Relaxed structures from a DFT study of these cases:
- the etch step (*Ge)(*Si)(*SiH)GeH + H2O2(g) → (*Ge)(*SiH)GeH(OH) + *Si(OH) (H2O2 breaking the Ge-Si back bond) on Si0.5Ge0.5(100)-(2×1), with one H on each dimer atom
- the etch step H2O2(g) → H2O (near the surface, with no covalent bond to it) + O (on the site's neighbour Si and a further Si), with the surface's Si-Si parted (the first reaction of H2O2 near the Ge-Si back bond of (*Ge)(*Si)(*SiH)GeH) on Si0.5Ge0.5(100)-(2×1), with one H on each dimer atom

They can include metastable forms, forms that only their symmetry keeps from distorting, and reference structures, such as a clean host or a free molecule. Many lattices were held, and may come from another functional. Learned potentials proposed many of the starting structures, and made any amorphous part.

A slab (28 Ge, 26 H, 2 O and 28 Si atoms), relaxed in r2SCAN+rVV10 with the first 32 atoms held:
84
Lattice="11.0667 0 0 0 11.0667 0 0 0 25" pbc="T T F"
H 3.598 0.842 6.015
H 9.121 0.841 6.005
H 4.704 1.916 6.021
H 10.257 1.954 6.036
H 0.807 3.582 6.037
H 6.372 3.599 6.016
H 1.93 4.685 6.029
H 7.483 4.721 6.046
H 9.133 6.326 6.044
H 3.584 6.371 6
H 4.724 7.489 6.036
H 10.237 7.505 6.044
H 0.831 9.102 6.049
H 6.342 9.119 6.042
H 1.928 10.234 6.016
H 7.467 10.225 6.018
Ge 2.767 0 6.959
Ge 8.3 0 6.959
Si 0 2.767 6.959
Ge 5.533 2.767 6.959
Ge 2.767 5.533 6.959
Si 8.3 5.533 6.959
Si 0 8.3 6.959
Si 5.533 8.3 6.959
Si 1.383 1.383 8.343
Ge 6.917 1.383 8.343
Si 4.15 4.15 8.343
Ge 9.683 4.15 8.343
Si 1.383 6.917 8.343
Si 6.917 6.917 8.343
Ge 4.15 9.683 8.343
Ge 9.683 9.683 8.343
Si 2.724 2.807 9.673
Si 0.054 5.512 9.706
Ge 5.533 5.537 9.726
Ge 2.755 8.279 9.745
Si 8.257 8.298 9.69
Si 5.551 11.044 9.72
Ge 11.064 0.047 9.764
Ge 8.329 2.744 9.792
Ge 4.116 1.382 10.99
Ge 9.663 6.894 10.994
Si 1.367 4.124 11.136
Si 6.935 4.17 11.071
Si 1.397 9.704 11.061
Si 9.712 1.399 11.235
Ge 4.166 6.924 11.231
Ge 6.903 9.657 11.178
Ge 5.534 2.775 12.372
Si 8.272 5.547 12.378
Ge 11.053 8.323 12.367
Si 2.767 11.053 12.364
Si 0.034 2.762 12.58
Ge 2.731 5.492 12.617
Ge 8.338 11.051 12.641
Si 5.541 8.301 12.668
Si 1.448 1.282 13.819
Ge 6.833 1.436 13.941
Ge 9.632 4.229 13.862
Si 6.982 6.831 13.881
Ge 1.294 6.987 13.932
Si 9.784 9.609 13.921
Si 4.073 9.77 13.85
Ge 4.228 4.082 13.956
Si 4.975 0.473 15.099
Ge 3.237 2.19 15.149
Si 6.061 5.071 15.146
Si 10.543 6.037 15.142
Ge 8.819 7.768 15.123
Ge 2.258 8.879 15.139
Si 0.506 10.594 15.077
Ge 7.776 3.318 15.179
H 5.321 0.069 16.503
H 5.711 5.459 16.539
H 10.878 5.65 16.544
O 5.559 8.279 16.467
H 0.166 11.014 16.468
H 2.811 2.517 16.598
H 8.194 2.956 16.624
H 8.462 8.151 16.585
H 2.634 8.545 16.59
H 5.391 9.223 16.626
H 6.972 7.778 17.606
O 6.018 7.863 17.78

A slab (28 Ge, 26 H, 2 O and 28 Si atoms), relaxed in r2SCAN+rVV10 with the first 32 atoms held:
84
Lattice="11.0667 0 0 0 11.0667 0 0 0 25" pbc="T T F"
H 3.598 0.842 6.015
H 9.121 0.841 6.005
H 4.704 1.916 6.021
H 10.257 1.954 6.036
H 0.807 3.582 6.037
H 6.372 3.599 6.016
H 1.93 4.685 6.029
H 7.483 4.721 6.046
H 9.133 6.326 6.044
H 3.584 6.371 6
H 4.724 7.489 6.036
H 10.237 7.505 6.044
H 0.831 9.102 6.049
H 6.342 9.119 6.042
H 1.928 10.234 6.016
H 7.467 10.225 6.018
Ge 2.767 0 6.959
Ge 8.3 0 6.959
Si 0 2.767 6.959
Ge 5.533 2.767 6.959
Ge 2.767 5.533 6.959
Si 8.3 5.533 6.959
Si 0 8.3 6.959
Si 5.533 8.3 6.959
Si 1.383 1.383 8.343
Ge 6.917 1.383 8.343
Si 4.15 4.15 8.343
Ge 9.683 4.15 8.343
Si 1.383 6.917 8.343
Si 6.917 6.917 8.343
Ge 4.15 9.683 8.343
Ge 9.683 9.683 8.343
Si 2.725 2.801 9.675
Si 0.054 5.51 9.704
Ge 5.538 5.528 9.71
Ge 2.75 8.287 9.744
Si 8.247 8.307 9.687
Si 5.547 11.047 9.721
Ge 0.011 0.042 9.78
Ge 8.336 2.739 9.795
Ge 4.124 1.388 11.001
Ge 9.657 6.903 10.973
Si 1.363 4.112 11.132
Si 6.942 4.177 11.06
Si 1.427 9.713 11.099
Si 9.715 1.392 11.249
Ge 4.154 6.904 11.196
Ge 6.888 9.659 11.185
Ge 5.525 2.813 12.363
Si 8.282 5.553 12.364
Ge 11.029 8.336 12.352
Si 2.823 11.059 12.427
Si 0.053 2.746 12.598
Ge 2.714 5.497 12.597
Si 5.525 8.256 12.636
Ge 8.318 11.058 12.655
Ge 9.644 4.238 13.842
Si 1.487 1.284 13.87
Ge 6.849 1.515 13.922
Ge 4.224 4.13 13.947
Si 6.987 6.834 13.862
Ge 1.22 6.943 13.894
Si 4.005 9.592 13.881
Si 9.775 9.621 13.922
Si 6.071 5.094 15.142
Si 10.505 6.03 15.141
Ge 8.803 7.782 15.124
Ge 2.162 8.777 15.13
O 4.828 10.324 15.136
Si 0.506 10.576 15.09
Ge 3.229 2.296 15.205
Ge 7.8 3.367 15.153
Si 5.165 0.841 15.451
H 5.282 8.958 16.361
H 5.729 5.44 16.546
H 10.873 5.644 16.534
H 0.153 10.974 16.484
H 2.712 2.748 16.59
H 8.21 2.967 16.589
H 8.393 8.156 16.573
H 2.593 8.44 16.562
O 5.35 8.059 16.717
H 5.643 0.898 16.86
H 6.26 7.983 17.022

A slab (28 Ge, 26 H, 2 O and 28 Si atoms), relaxed in r2SCAN+rVV10 with the first 32 atoms held:
84
Lattice="11.0667 0 0 0 11.0667 0 0 0 25" pbc="T T F"
H 3.598 0.842 6.015
H 9.121 0.841 6.005
H 4.704 1.916 6.021
H 10.257 1.954 6.036
H 0.807 3.582 6.037
H 6.372 3.599 6.016
H 1.93 4.685 6.029
H 7.483 4.721 6.046
H 9.133 6.326 6.044
H 3.584 6.371 6
H 4.724 7.489 6.036
H 10.237 7.505 6.044
H 0.831 9.102 6.049
H 6.342 9.119 6.042
H 1.928 10.234 6.016
H 7.467 10.225 6.018
Ge 2.767 0 6.959
Ge 8.3 0 6.959
Si 0 2.767 6.959
Ge 5.533 2.767 6.959
Ge 2.767 5.533 6.959
Si 8.3 5.533 6.959
Si 0 8.3 6.959
Si 5.533 8.3 6.959
Si 1.383 1.383 8.343
Ge 6.917 1.383 8.343
Si 4.15 4.15 8.343
Ge 9.683 4.15 8.343
Si 1.383 6.917 8.343
Si 6.917 6.917 8.343
Ge 4.15 9.683 8.343
Ge 9.683 9.683 8.343
Si 2.724 2.807 9.673
Si 0.053 5.512 9.705
Ge 5.534 5.535 9.729
Ge 2.755 8.28 9.746
Si 8.257 8.299 9.689
Si 5.551 11.044 9.719
Ge 11.064 0.046 9.765
Ge 8.332 2.743 9.793
Ge 4.117 1.382 10.989
Ge 9.663 6.896 10.992
Si 1.368 4.124 11.134
Si 6.937 4.169 11.072
Si 1.398 9.704 11.064
Si 9.714 1.399 11.237
Ge 4.167 6.927 11.232
Ge 6.904 9.659 11.177
Ge 5.538 2.772 12.37
Si 8.272 5.551 12.377
Ge 11.05 8.326 12.367
Si 2.767 11.057 12.367
Si 0.037 2.765 12.581
Ge 2.731 5.492 12.614
Ge 8.34 11.052 12.643
Si 5.541 8.305 12.668
Si 1.456 1.292 13.825
Ge 6.826 1.426 13.942
Ge 9.637 4.238 13.858
Si 6.992 6.845 13.881
Ge 1.282 6.977 13.929
Si 9.778 9.604 13.924
Si 4.085 9.784 13.852
Ge 4.223 4.075 13.95
Si 4.989 0.462 15.134
Si 6.076 5.059 15.112
Ge 2.245 8.886 15.109
Si 0.496 10.605 15.075
Ge 3.254 2.183 15.154
Ge 7.787 3.308 15.165
Si 10.526 6.049 15.151
Ge 8.804 7.786 15.155
O 5.503 8.259 16.433
H 5.33 0.072 16.53
H 5.722 5.396 16.528
H 10.881 5.643 16.542
H 0.165 11.007 16.474
H 2.817 2.532 16.596
H 8.188 2.973 16.621
H 8.395 8.162 16.592
H 4.561 8.424 16.608
H 2.632 8.552 16.574
H 6.047 6.859 17.567
O 5.944 7.81 17.742

A slab (28 Ge, 26 H, 2 O and 28 Si atoms), relaxed in r2SCAN+rVV10 with the first 32 atoms held:
84
Lattice="11.0667 0 0 0 11.0667 0 0 0 25" pbc="T T F"
H 3.598 0.842 6.015
H 9.121 0.841 6.005
H 4.704 1.916 6.021
H 10.257 1.954 6.036
H 0.807 3.582 6.037
H 6.372 3.599 6.016
H 1.93 4.685 6.029
H 7.483 4.721 6.046
H 9.133 6.326 6.044
H 3.584 6.371 6
H 4.724 7.489 6.036
H 10.237 7.505 6.044
H 0.831 9.102 6.049
H 6.342 9.119 6.042
H 1.928 10.234 6.016
H 7.467 10.225 6.018
Ge 2.767 0 6.959
Ge 8.3 0 6.959
Si 0 2.767 6.959
Ge 5.533 2.767 6.959
Ge 2.767 5.533 6.959
Si 8.3 5.533 6.959
Si 0 8.3 6.959
Si 5.533 8.3 6.959
Si 1.383 1.383 8.343
Ge 6.917 1.383 8.343
Si 4.15 4.15 8.343
Ge 9.683 4.15 8.343
Si 1.383 6.917 8.343
Si 6.917 6.917 8.343
Ge 4.15 9.683 8.343
Ge 9.683 9.683 8.343
Si 2.724 2.808 9.674
Si 0.055 5.511 9.706
Ge 5.532 5.534 9.728
Ge 2.753 8.279 9.745
Si 8.259 8.299 9.689
Si 5.551 11.046 9.719
Ge 11.065 0.045 9.765
Ge 8.333 2.741 9.793
Ge 4.116 1.383 10.99
Ge 9.668 6.899 10.994
Si 1.367 4.125 11.138
Si 6.934 4.164 11.068
Si 1.398 9.703 11.065
Si 9.718 1.399 11.237
Ge 4.16 6.921 11.23
Ge 6.909 9.664 11.175
Ge 5.534 2.774 12.374
Si 8.278 5.542 12.365
Ge 11.059 8.323 12.376
Si 2.769 11.054 12.365
Si 0.039 2.761 12.585
Ge 2.726 5.492 12.626
Si 5.535 8.309 12.65
Ge 8.345 11.056 12.647
Si 1.456 1.282 13.828
Si 6.978 6.833 13.848
Si 4.077 9.772 13.847
Ge 6.828 1.433 13.945
Ge 9.635 4.236 13.86
Si 9.792 9.613 13.929
Ge 4.222 4.075 13.96
Ge 1.292 6.988 13.951
Si 4.991 0.449 15.121
Si 6.064 5.076 15.126
Ge 8.802 7.768 15.11
Si 0.519 10.592 15.093
Ge 3.254 2.174 15.158
Ge 7.779 3.322 15.172
Si 10.533 6.039 15.155
Ge 2.273 8.877 15.151
H 5.341 0.034 16.511
H 5.725 5.493 16.518
H 0.166 11.032 16.474
H 2.823 2.514 16.603
H 8.186 2.983 16.625
H 10.849 5.637 16.553
H 8.364 8.143 16.557
H 2.696 8.541 16.589
H 10.064 8.485 17.559
O 11.023 8.556 17.706
O 0.17 7.421 18.591
H 0.391 7.886 19.41

A slab (28 Ge, 26 H, 2 O and 28 Si atoms), relaxed in r2SCAN+rVV10 with the first 32 atoms held:
84
Lattice="11.0667 0 0 0 11.0667 0 0 0 25" pbc="T T F"
H 3.598 0.842 6.015
H 9.121 0.841 6.005
H 4.704 1.916 6.021
H 10.257 1.954 6.036
H 0.807 3.582 6.037
H 6.372 3.599 6.016
H 1.93 4.685 6.029
H 7.483 4.721 6.046
H 9.133 6.326 6.044
H 3.584 6.371 6
H 4.724 7.489 6.036
H 10.237 7.505 6.044
H 0.831 9.102 6.049
H 6.342 9.119 6.042
H 1.928 10.234 6.016
H 7.467 10.225 6.018
Ge 2.767 0 6.959
Ge 8.3 0 6.959
Si 0 2.767 6.959
Ge 5.533 2.767 6.959
Ge 2.767 5.533 6.959
Si 8.3 5.533 6.959
Si 0 8.3 6.959
Si 5.533 8.3 6.959
Si 1.383 1.383 8.343
Ge 6.917 1.383 8.343
Si 4.15 4.15 8.343
Ge 9.683 4.15 8.343
Si 1.383 6.917 8.343
Si 6.917 6.917 8.343
Ge 4.15 9.683 8.343
Ge 9.683 9.683 8.343
Si 2.724 2.807 9.673
Si 0.054 5.512 9.705
Ge 5.534 5.535 9.729
Ge 2.755 8.279 9.746
Si 8.257 8.299 9.689
Si 5.551 11.044 9.719
Ge 11.064 0.046 9.764
Ge 8.331 2.742 9.792
Ge 4.117 1.384 10.988
Ge 9.663 6.895 10.992
Si 1.368 4.124 11.135
Si 6.938 4.168 11.071
Si 1.397 9.703 11.064
Si 9.715 1.399 11.237
Ge 4.167 6.926 11.232
Ge 6.905 9.66 11.177
Ge 5.535 2.776 12.369
Si 8.273 5.549 12.376
Ge 11.05 8.325 12.368
Si 2.769 11.055 12.365
Si 0.037 2.764 12.583
Ge 2.733 5.491 12.616
Ge 8.343 11.051 12.643
Si 5.545 8.302 12.667
Si 1.456 1.288 13.825
Si 4.087 9.779 13.85
Ge 6.834 1.435 13.937
Ge 9.636 4.236 13.861
Si 6.993 6.838 13.879
Ge 1.283 6.977 13.93
Si 9.778 9.6 13.929
Ge 4.232 4.085 13.955
Si 4.985 0.471 15.107
Ge 3.251 2.191 15.149
Si 6.073 5.07 15.137
Ge 2.252 8.883 15.111
Si 0.5 10.601 15.078
Ge 7.782 3.315 15.17
Si 10.526 6.048 15.151
Ge 8.8 7.78 15.155
O 5.544 8.309 16.386
H 5.329 0.11 16.519
H 5.727 5.441 16.538
H 10.882 5.643 16.542
H 4.595 8.138 16.509
H 0.17 11.006 16.476
H 2.826 2.522 16.599
H 8.191 2.962 16.619
H 8.391 8.152 16.593
H 2.654 8.538 16.569
H 5.913 9.748 17.544
O 5.905 8.789 17.707

A slab (28 Ge, 26 H, 2 O and 28 Si atoms), relaxed in r2SCAN+rVV10 with the first 32 atoms held:
84
Lattice="11.0667 0 0 0 11.0667 0 0 0 25" pbc="T T F"
H 3.598 0.842 6.015
H 9.121 0.841 6.005
H 4.704 1.916 6.021
H 10.257 1.954 6.036
H 0.807 3.582 6.037
H 6.372 3.599 6.016
H 1.93 4.685 6.029
H 7.483 4.721 6.046
H 9.133 6.326 6.044
H 3.584 6.371 6
H 4.724 7.489 6.036
H 10.237 7.505 6.044
H 0.831 9.102 6.049
H 6.342 9.119 6.042
H 1.928 10.234 6.016
H 7.467 10.225 6.018
Ge 2.767 0 6.959
Ge 8.3 0 6.959
Si 0 2.767 6.959
Ge 5.533 2.767 6.959
Ge 2.767 5.533 6.959
Si 8.3 5.533 6.959
Si 0 8.3 6.959
Si 5.533 8.3 6.959
Si 1.383 1.383 8.343
Ge 6.917 1.383 8.343
Si 4.15 4.15 8.343
Ge 9.683 4.15 8.343
Si 1.383 6.917 8.343
Si 6.917 6.917 8.343
Ge 4.15 9.683 8.343
Ge 9.683 9.683 8.343
Si 2.724 2.803 9.714
Si 0.062 5.511 9.716
Ge 5.513 5.543 9.721
Ge 2.744 8.28 9.748
Si 8.299 8.283 9.661
Si 5.528 11.061 9.705
Ge 0.003 0.04 9.771
Ge 8.329 2.743 9.787
Si 6.908 4.158 11.045
Ge 9.684 6.895 11.015
Ge 4.077 1.325 11.056
Si 1.384 9.685 11.087
Ge 6.961 9.69 11.052
Si 9.729 1.413 11.227
Si 1.381 4.167 11.188
Ge 4.156 6.942 11.238
Si 8.274 5.511 12.337
Ge 5.487 2.797 12.363
Ge 11.033 8.351 12.432
Si 5.665 8.328 12.496
Si 2.764 10.925 12.479
Ge 8.285 0.028 12.578
Si 0.062 2.749 12.594
Ge 2.714 5.582 12.727
Ge 9.603 4.189 13.832
Si 6.969 6.818 13.778
Si 4.327 9.688 13.845
Si 1.45 1.242 13.865
Ge 6.805 1.47 13.907
Si 9.648 9.643 13.887
Ge 4.192 4.079 13.987
Ge 1.199 7.061 14.106
O 3.889 8.434 14.828
Si 5.033 0.46 15.126
Si 6.05 5.095 15.101
Si 10.405 6.004 15.128
Ge 8.712 7.775 15.1
Ge 3.261 2.146 15.183
Ge 7.752 3.328 15.157
Si 0.151 10.824 15.157
H 3.643 8.658 15.761
Ge 1.174 8.792 15.943
H 10.609 0.425 16.348
H 5.438 0.065 16.507
H 5.742 5.546 16.49
H 10.697 5.616 16.54
H 8.251 8.148 16.527
H 2.846 2.48 16.634
H 8.166 2.969 16.603
H 0.223 8.219 17.026
O 2.676 9.131 16.958
H 2.652 8.633 17.781

A slab (28 Ge, 26 H, 2 O and 28 Si atoms), relaxed in r2SCAN+rVV10 with the first 32 atoms held:
84
Lattice="11.0667 0 0 0 11.0667 0 0 0 25" pbc="T T F"
H 3.598 0.842 6.015
H 9.121 0.841 6.005
H 4.704 1.916 6.021
H 10.257 1.954 6.036
H 0.807 3.582 6.037
H 6.372 3.599 6.016
H 1.93 4.685 6.029
H 7.483 4.721 6.046
H 9.133 6.326 6.044
H 3.584 6.371 6
H 4.724 7.489 6.036
H 10.237 7.505 6.044
H 0.831 9.102 6.049
H 6.342 9.119 6.042
H 1.928 10.234 6.016
H 7.467 10.225 6.018
Ge 2.767 0 6.959
Ge 8.3 0 6.959
Si 0 2.767 6.959
Ge 5.533 2.767 6.959
Ge 2.767 5.533 6.959
Si 8.3 5.533 6.959
Si 0 8.3 6.959
Si 5.533 8.3 6.959
Si 1.383 1.383 8.343
Ge 6.917 1.383 8.343
Si 4.15 4.15 8.343
Ge 9.683 4.15 8.343
Si 1.383 6.917 8.343
Si 6.917 6.917 8.343
Ge 4.15 9.683 8.343
Ge 9.683 9.683 8.343
Si 2.723 2.804 9.709
Si 0.059 5.514 9.716
Ge 5.514 5.542 9.72
Ge 2.743 8.281 9.746
Si 8.297 8.283 9.665
Si 5.532 11.059 9.706
Ge 0.004 0.038 9.77
Ge 8.333 2.74 9.787
Ge 4.082 1.334 11.045
Si 6.914 4.162 11.04
Ge 9.686 6.9 11.02
Si 1.383 9.682 11.086
Ge 6.961 9.691 11.066
Si 9.73 1.407 11.228
Si 1.371 4.157 11.181
Ge 4.149 6.938 11.234
Si 8.274 5.513 12.337
Ge 5.497 2.798 12.357
Ge 11.041 8.348 12.441
Si 5.653 8.323 12.509
Si 2.756 10.947 12.46
Ge 8.304 0.016 12.592
Si 0.059 2.742 12.599
Ge 2.703 5.565 12.716
Ge 9.604 4.19 13.83
Si 6.975 6.82 13.787
Si 4.333 9.755 13.817
Si 1.451 1.239 13.875
Ge 6.828 1.481 13.901
Si 9.678 9.642 13.911
Ge 4.2 4.08 13.978
Ge 1.188 7.045 14.115
H 3.555 7.811 14.726
O 3.853 8.687 15.011
Si 5.05 0.495 15.114
Si 6.056 5.092 15.105
Si 10.401 5.992 15.138
Ge 8.719 7.773 15.108
Ge 3.262 2.16 15.179
Ge 7.763 3.33 15.161
Si 0.216 10.782 15.183
Ge 1.204 8.734 16.044
H 10.666 0.392 16.364
H 5.43 0.043 16.484
H 5.734 5.542 16.49
H 10.699 5.592 16.542
H 8.249 8.136 16.533
H 2.858 2.491 16.631
H 8.171 2.97 16.606
H 0.038 8.18 16.898
H 3.314 8.934 16.859
O 2.462 8.814 17.299
